ωB97M-V//ωB97X-D3(BJ) run on EI fragmentation Bi(SiH3)2 + e⁻ → [SiH3]⁺ + Bi(SiH3) + 2e⁻ (gas phase) (remark: not checked against measurements) finished: thermodynamic threshold (T = 0 K) = 10.01 eV
ωB97M-V//ωB97X-D3(BJ) run on gas-phase dissociative ionization e⁻ + CoCp(CNMe) → CoCp⁺ + CNMe + 2 e⁻, CNMe: methyl isocyanide (remark: not checked against measurements) finished: thermodynamic threshold (T = 0 K) = 8.57 eV
r²SCAN-D4//ωB97X-D3(BJ) run on gas-phase dissociative ionization e⁻ + La(SMe)3 → La(SMe)2 + SMe⁺ + 2 e⁻ (remark: not checked against measurements) finished: thermodynamic threshold (T = 0 K) = 12.81 eV
ωB97M-V//ωB97X-D3(BJ) run on electron-attachment-induced fragmentation of vapor-phase SiHF2Br into SiHF2⁻ and neutral Br (remark: not checked against measurements) finished: thermodynamic threshold (T = 0 K) = 2.39 eV
ωB97M-V//ωB97X-D3(BJ) run on the gas-phase dissociative ionization e⁻ + RuCl2(CO) → RuCl(CO) + Cl⁺ + 2 e⁻ (remark: not checked against measurements; a ground state's spin is unsure) finished: thermodynamic threshold (T = 0 K) = 16.39 eV
CCSD(T)//ωB97X-D3(BJ) run on gas-phase dissociative electron attachment e⁻ + MeC≡CMe → CH3CC + CH3⁻, parent molecule: 2-butyne (remark: not checked against measurements) finished: thermodynamic threshold (T = 0 K) = 5.30 eV
CCSD(T)//ωB97X-D3(BJ) run on electron-impact dissociative attachment of SnH(NH2)3 gas forming Sn(NH2)3 and H⁻ (remark: not checked against measurements) finished: thermodynamic threshold (T = 0 K) = 2.31 eV
r²SCAN-D4//ωB97X-D3(BJ) run on the gas-phase dissociative ionization e⁻ + NHF → NF + H⁺ + 2 e⁻ (remark: not checked against measurements) finished: thermodynamic threshold (T = 0 K) = 16.67 eV
r²SCAN-D4//ωB97X-D3(BJ) run on gas-phase dissociative ionization e⁻ + AlH(OMe)2 → Al(OMe)2⁺ + H + 2 e⁻ (remark: not checked against measurements) finished: thermodynamic threshold (T = 0 K) = 10.46 eV
r²SCAN-D4//ωB97X-D3(BJ) run on gas-phase ion-pair formation e⁻ + La(OMe) → La⁺ + OCH3⁻ + e⁻ (remark: not checked against measurements; an atom's spin-orbit lowering may be too small) finished: thermodynamic threshold (T = 0 K) = 8.81 eV
PBE0-D3(BJ)//ωB97X-D3(BJ) run on gas-phase dissociative ionization e⁻ + Ru(C4H6)(CO)2 → Ru(CO)2⁺ + 1,3-C4H6 + 2 e⁻, ligand: butadiene (remark: not checked against measurements) finished: thermodynamic threshold (T = 0 K) = 10.17 eV
PBE0-D3(BJ)//ωB97X-D3(BJ) run on gas-phase dissociative attachment (e + BH2(SiH3) → SiH3 + BH2⁻) (remark: not checked against measurements; a ground state's spin is unsure) finished: thermodynamic threshold (T = 0 K) = 3.15 eV